DFT results

- BaSrPbHfO6 (space group F-43m): MACE-MPA-0 (machine-learned potential) (remark: doubtful: the cell and its end members may not have kept one structure) Ba2PbHfO6–Sr2PbHfO6 mixing energy (Fm-3m endmembers as reference) 4.068 meV per atom